Simulation summary

HSE06 (relaxed in HSE06) run on interstitial F in amorphous In2O3, at a site where it rests at charge -1 as a fluoride ion, with F bonded to In at 2.20 Å, In at 2.23 Å, In at 2.25 Å, Fermi level at the conduction band minimum, against ½F2 (remark: a learned potential made the glass; not checked against measurements; one site in one model) finished: E_f (q = -1) = -3.00 eV
optB88-vdW//rev-vdW-DF2 run on the reaction CH2CHCH2O* + O* → CH2CHCHO* + OH* on Ru(0001) (remark: the same calculation in rev-vdW-DF2 missed its lab check) finished: activation barrier with respect to the separately adsorbed reactants = 1.67 eV
LAK on r2SCAN geometries run on a-GaZnO (Ga:Zn = 1:1), Ga atom (bonded to 5 O at 1.91 to 2.01 Å), defect-free, melt-quenched sample 2 (remark: such values missed their lab check; a learned potential made the glass) finished: gallium-71 quadrupolar coupling C_Q = -20.6 MHz
scalar-relativistic LDA run on neutral Ca atom interacting with a neutral In atom in vacuum, lowest state found, head-on (180° c.m. scattering), c.m. energies (remark: not checked against measurements) finished: closest-approach distance at 1 eV = 2.225 Å, closest-approach distance at 3 eV = 2.023 Å, closest-approach distance at 10 eV = 1.720 Å, closest-approach distance at 30 eV = 1.420 Å, closest-approach distance at 100 eV = 1.100 Å, closest-approach distance at 300 eV = 0.832 Å
LAK + Boltzmann transport with a constant mean free path run on NaAuSn [Pnma], r2SCAN structure, axes b < a < c (remark: not checked against measurements) finished: relative resistivity change in a transverse magnetic field (orbital effect, averaged over three axes, B times mean free path of 100 T nm) = 1.2 %, relative resistivity change in a transverse magnetic field (orbital effect, averaged over three axes, B times mean free path of 1000 T nm) = 36 %, orbital Δρ∥/ρ0 averaged over three axes at Bℓ = 100 T·nm = 0.55 %, orbital Δρ∥/ρ0 averaged over three axes at Bℓ = 1000 T·nm = 10 %
rev-vdW-DF2 with HSE06 band edges run on cassiterite (SnO2), point defect Cu_Sn, chemical potentials referenced to the elemental phases (remark: not checked against measurements) finished: defect formation energy E^f for a mid-gap Fermi level = 5.68 eV, thermodynamically stable charge state at EF = E_VBM + Eg/2 = -1 e
r2SCAN molecular dynamics run on p(2×2)-reconstructed Si(100) (initially bare, buckled dimers) after an uptake of 10.2 Cl atoms nm⁻², one impact of a neutral 25 eV Ar atom, incident along the normal, on a line that passes 1.55 Å from Cl 0.7 Å below the top and 1.81 Å from Cl 1.9 Å below the top, slab at 0 K (remark: not checked against measurements; one trajectory, not a mean) finished: number of the slab's bonds left broken (between the atoms that remain, after relaxing) = 1, number of new bonds in the slab (between the atoms that remain, after relaxing) = 2
r2SCAN ΔSCF on r2SCAN+rVV10 geometries run on amorphous InGaZnO4 with 6.9 OH groups/nm², surface O atom (bonded to H and In, and to Al of the adsorbate; donating an H bond to O; 0.2 Å above the adsorbate-free surface's top heavy atom) beside reacted AlMe3 (split into C2H6Al (on O) and CH3 (on Ga)), coverage 0.86 × 10¹⁴ cm⁻² (remark: its lab check passed, but had no case like this; one small patch, and a learned potential made the glass; the surface is metastable, as it has a lower form; other products may be lower) finished: binding energy Eb of the oxygen 1s level with respect to the vacuum level of the surface without adsorbates (calibrated to one measured line) = 536.99 eV, ΔBE(O 1s) vs. the substrate peak = 2.44 eV, O 1s BE shift from the substrate line (initial-state part only) = 1.00 eV, relaxation contribution to the O 1s chemical shift with respect to the substrate peak = 1.44 eV
rev-vdW-DF2//r2SCAN+rVV10 run on amorphous Al2O3 with 7.2 OH/nm², reaction O-[C4H12NSi]* + Ru(EtCp)2 → O-Ru(EtCp)* + [C4H12NSi]EtCp (Ru(EtCp)2 = bis(ethylcyclopentadienyl)ruthenium) at a full inhibitor layer of bis(dimethylamino)dimethylsilane (bound by SiMe2(NMe2)2 + H* → SiC4H12N* + C2H7N; 1.8 per nm²), less one molecule per cell,, supercell area of 1.11 nm² (remark: not checked against measurements; a higher saddle may lie on the way; from a constrained structure, not a true saddle; one patch of a glass that a learned potential made; the slab has a lower form) finished: transition-state energy referenced to the reactants at infinite separation = 3.09 eV, activation barrier relative to the adsorbed state = 4.15 eV
transition-state theory on HSE06-D3(BJ)//r2SCAN+rVV10 run on amorphous Si3N4 film surface with NH2 and NH site densities of 4.3 and 4.3 nm⁻², respectively, reaction Ru(dmbd)(CO)3 → Ru(dmbd)(CO)2* + CO (Ru(dmbd)(CO)3 = tricarbonyl(2,3-dimethylbutadiene)ruthenium) at a full inhibitor layer of acetic acid (bound by AcOH + NH2* → C2H3O2* + NH3; 4.3 per nm²), less one molecule per cell,, lateral cell area 1.16 nm², under 10 Pa of gas (remark: not checked against measurements; an unconfirmed saddle; its edge-sharing tetrahedra may be unusually reactive; one patch of a glass that a learned potential made; the separated products may be too high; the slab has a lower form; with estimated vibrations) finished: log10 of net reaction events per site per second at 150 °C, disregarding competing reactions = -17.3, log10 of net reaction events per site per second at 250 °C, disregarding competing reactions = -14.1, log10 of net reaction events per site per second at 350 °C, disregarding competing reactions = -11.9
CCSD(T)//ωB97X-D3(BJ) run on the gas-phase dissociative ionization e⁻ + GaCl2(NMe2) → GaCl(NMe2) + Cl⁺ + 2 e⁻ (remark: not checked against measurements) finished: 0 K thermochemical limit for the reaction = 17.29 eV
ωB97M-V//PBE0-D3(BJ) run on gas-phase reaction Te(iPr)2 → Te(iPr) + iPr finished: BDE at 298 K = 202.5 kJ mol⁻¹, ΔG (298 K, 1 bar) = 142 kJ mol⁻¹, ΔG (500 K, 1 bar) = 100 kJ mol⁻¹, ΔG (700 K, 1 bar) = 58 kJ mol⁻¹
HSE06 on r2SCAN geometries run on GaN [P63mc], wurtzite structure, in uniaxial strain normal to (10-10), lateral lattice held (remark: on a coarse k-mesh that may miss the band edges) finished: band gap at the r2SCAN maximum stress = 1.59 eV
r2SCAN+rVV10 run on Cu2O(100) with a bridging OH density of 5.6 nm⁻², as a model of the native oxide on Cu, reaction O-H* + HfCl4 → O-HfCl3* + HCl at a full inhibitor layer of acetylacetone (enol) (bound by Hacac + OH* → C5H7O2* + H2O; 2.8 per nm²), supercell area of 1.43 nm² finished: Bader charge on the reacting O atom in the transition state = -1.24 e, Bader charge on the reacting H atom in the transition state = 0.38 e, Bader charge on the reacting Hf atom in the transition state = 2.56 e, Bader charge on the reacting Cl atom in the transition state = -0.40 e
r2SCAN ΔSCF on r2SCAN+rVV10 geometries run on Ir(111) slab with a p(2×2) array of O adatoms in threefold fcc positions (¼ monolayer), Ti atom (bonded to 4 N, and to O of the surface) of intact adsorbed Ti(NMe2)4, coverage 0.98 × 10¹⁴ cm⁻² (remark: not checked against measurements; partly dissociated, with a bond stretched by over 18%; less sure for a transition metal in a compound) finished: core-level Ti 2p3/2 binding-energy shift (relative to Ti bonded to 4 N in gaseous Ti(NMe2)4, after adding the adsorbate-free surface's work function) = 0.43 eV, initial-state part of the Ti 2p3/2 shift (relative to Ti bonded to 4 N in gaseous Ti(NMe2)4, after adding the adsorbate-free surface's work function) = 2.95 eV, final-state (screening) part of the Ti 2p3/2 shift (relative to Ti bonded to 4 N in gaseous Ti(NMe2)4, after adding the adsorbate-free surface's work function) = -2.52 eV
r2SCAN+rVV10 with PBEsol's Born charges and ε∞ run on perovskite-type BaTiO3 in which magnesium replaces 1 of the barium atoms in 8 formula units, fully relaxed, space group P4mm, pseudocubic a ≤ b ≤ c, single-domain response at constant strain, 0 K (remark: this method missed its lab check; the cell is polar, so this may be a frozen ferroelectric's response) finished: average static dielectric constant = 122, static relative permittivity along the a axis = 174, static dielectric constant along b = 174, static permittivity εc = 18.0
rev-vdW-DF2 run on BHF2 adsorbed on Mo(111) finished: shortest F-Mo distance (adsorbate F, surface Mo) = 2.34 Å, shortest B-Mo distance (adsorbate B, surface Mo) = 2.29 Å, shortest H-Mo distance (adsorbate H, surface Mo) = 2.02 Å, d(F–B) in the adsorbate = 1.46 Å, d(B–H) in the adsorbate = 1.30 Å
r²SCAN run on amorphous In-Ga-Zn oxide (In:Ga:Zn = 1:1:4), O atom (bonded to 1 Ga and 2 Zn; 2.96 Å from the defect) at an O vacancy (charge +2; the missing O was bonded to 1 In and 3 Zn; nearest metals Zn at 2.4 Å, Zn at 2.4 Å, Zn at 2.4 Å, In at 2.6 Å and Zn at 3.1 Å) (remark: not checked against measurements; a learned potential made the glass; includes a lasting rearrangement of the glass; without the cell's charged background, about 0.2 eV higher per unit of positive charge; with the core hole its sign may differ) finished: initial-state O 1s core-level binding energy shift relative to the O average in the defect-free film = 0.19 eV, initial-state O 1s core-level shift (CLS) from the same atom's binding energy in the pristine structure = 0.49 eV
harmonic transition-state theory on optB88-vdW//rev-vdW-DF2 run on the reaction cyclo[CCHCHCHCH]* → cyclo[CCCHCHCH]* + H* on Si-terminated NbSi2(10-12) (remark: the same calculation in rev-vdW-DF2 missed its lab check on barriers; the surface itself rearranges) finished: log10(kf/s⁻¹) at 200 °C = 3.8, log10(kf/s⁻¹) at 300 °C = 5.4, log10(kf/s⁻¹) at 400 °C = 6.6, log10(k_rev/s⁻¹) at 300 °C, per site at unit coverages = 1.4
LAK + Landauer transport run on H at the Σ5 (210)[001] symmetric tilt grain boundary in fcc Rh, interstitial, 6.19 solute atoms per nm² (remark: the same calculation in r2SCAN missed its lab check on pure metals' clean boundaries; may not be converged) finished: excess specific resistance relative to the clean boundary = 0.014 fΩ m², RA product = 0.316 fΩ m², mean electron reflection probability = 42.9 %, Landauer conductance per unit area = 1.356 ×10¹⁵ S/m²
collision theory for hard spheres 5 Å across run on insertion reaction AlH(CH3)2 + SiH2 → Al(SiH3)(CH3)2 in the gas phase (remark: not checked against measurements; no saddle was found, and the real rate may be far lower; may be far slower at low pressure) finished: upper bound on log10 k_HPL at 100 °C (k in cm³/molecule/s) = -9.3, upper bound on log10 k_HPL at 200 °C (k in cm³/molecule/s) = -9.3, upper bound on log10 k_HPL at 300 °C (k in cm³/molecule/s) = -9.2, upper bound on log10 k_HPL at 400 °C (k in cm³/molecule/s) = -9.2
scalar-relativistic r2SCAN run on neutral Sn atom interacting with a neutral Ba atom in vacuum, most stable electronic state found, plus sign indicates excess positive charge on the Ba side finished: μ(R = 1.4 Å) = 6.46 D, μ(R = 1.5 Å) = 6.67 D, μ(R = 1.6 Å) = 6.78 D, μ(R = 1.8 Å) = 6.93 D, μ(R = 2 Å) = 7.17 D, μ(R = 2.2 Å) = 7.57 D
rev-vdW-DF2 run on the reaction CH2C* → CH2* + C* on Si-terminated ZrSi2(021) (axes c < a < b) (remark: this method missed its lab check) finished: ETS − EIS, with the adsorbed reactant as initial state = 1.42 eV
r2SCAN + transition-state theory run on interstitial H in a non-crystalline In-Ga-Zn mixed oxide (In:Ga:Zn = 1:3:2 by moles of metal), sample #3, 168 atoms (remark: a learned potential made the glass; not checked against measurements) finished: H/D diffusivity ratio, DH/DD, at 100 °C = 3.3, H/D diffusivity ratio, DH/DD, at 200 °C = 2.4, H/D diffusivity ratio, DH/DD, at 300 °C = 2.0, H/D diffusivity ratio, DH/DD, at 400 °C = 1.8
optB86b-vdW on r2SCAN geometries run on ZrB2 [P6/mmm], point defect Mo_Zr (remark: not checked against measurements; may not be converged with the cell's size) finished: solution energy of Mo relative to bulk Mo and bulk Zr = 2.42 eV
scalar-relativistic r2SCAN run on an isolated pair of neutral P and In atoms, lowest electronic state found finished: highest occupied molecular orbital (HOMO) energy at r = 0.6 Å = -2.49 eV, highest occupied molecular orbital (HOMO) energy at r = 0.7 Å = -4.75 eV, highest occupied molecular orbital (HOMO) energy at r = 0.8 Å = -6.94 eV, highest occupied molecular orbital (HOMO) energy at r = 0.9 Å = -7.46 eV, highest occupied molecular orbital (HOMO) energy at r = 1 Å = -7.32 eV, highest occupied molecular orbital (HOMO) energy at r = 1.1 Å = -7.07 eV
r2SCAN-D4/SMD//B3LYP-D4 with no outer waters run on reaction [TaO(OH)3(H2O)2] + C4H6O5 ⇌ [Ta(C4H4O5)(OH)3(H2O)] + 2 H2O in aqueous solution, ligand, in any protonation state: L-malate (remark: not checked against measurements, and ωB97M-V/SMD's mean absolute error on binding constants is 8.1 log units) finished: logarithm of the equilibrium constant (log_10 K) at 25 °C = 11.0
PBEsol ΔSCF on r2SCAN+rVV10 geometries run on clean NiSi(010) (Pnma setting, b the shortest axis), C atom (bonded to H, 2 C and Mg; one of 5 alike) of intact adsorbed MgCp2, coverage 0.89 × 10¹⁴ cm⁻² (remark: not checked against measurements; the thin slab distorts; the surface is metastable, as it has a lower form; partly dissociated, with a bond stretched by over 18%; at best metastable, as a reacted form is lower; a charge-transfer final state, so the main line may lie higher) finished: core-level C 1s binding-energy shift (relative to C bonded to H, 2 C and Mg in gaseous MgCp2, after adding the adsorbate-free surface's work function) = -0.93 eV
CCSD(T)//ωB97X-D3(BJ) run on reaction Mg(SH)2(g) + e⁻ → Mg(SH)(g) + SH⁻(g) (remark: not checked against measurements) finished: 0 K thermochemical limit for the reaction = 1.33 eV
transition-state theory on rev-vdW-DF2//r2SCAN+rVV10 run on amorphous SiO2 with 4.1 OH/nm², reaction O-H* + Hf(OiPr)4 → O-Hf(OiPr)3* + iPrOH (Hf(OiPr)4 = tetraisopropoxohafnium) at a full inhibitor layer of (dimethylamino)trimethylsilane (bound by SiMe3(NMe2) + H* → SiC3H9* + C2H7N; 2.8 per nm²), less one molecule per cell,, lateral cell area 1.45 nm², under 10 Pa of gas (remark: not checked against measurements; one patch of a glass that a learned potential made; the slab has a lower form; with estimated vibrations) finished: Ea for desorption of the gaseous product (Arrhenius, 250 °C) = 0.84 eV, log10(k_des/s⁻¹) of the gaseous product at 250 °C = 9.5
ωB97M-V/C-PCM//B3LYP-D4 run on NH2OH + Si(OH)2(GeH3)2 → Si(OH)2(GeH3)(ONH2) + GeH4 (in water), 1 molar in pure water, molecules treated as undissociated, explicit solvent omitted (remark: checked against only a few measurements) finished: ΔrG(25 °C) = -98.7 kJ mol⁻¹
LC-ωPBE-D3(BJ)/SMD//B3LYP-D4 with no outer waters run on aqueous conversion of [Pb(HO2)(OH)(H2O)2] (distorted seesaw, singlet, ligand bound by 1 O, protonated at O) to [Pb(H2O2)(OH)2] (trigonal pyramidal, singlet, ligand bound by 1 OH, protonated at O and coordinated O), balanced by liquid water; ligand, in any protonation state: peroxide (remark: not checked against measurements) finished: standard Gibbs energy change at 25 °C = -4.7 kJ mol⁻¹